First-principles data

Crystal	Space group	Method	ρ_calc [g/cc]	E_compound − E_competing phases [meV per atom]	Cohesive energy of the solid [eV per atom]	DOS(EF) [per eV per atom]
IrOs2O6	P42/mnm	r2SCAN	11.60	1	5.53	0.48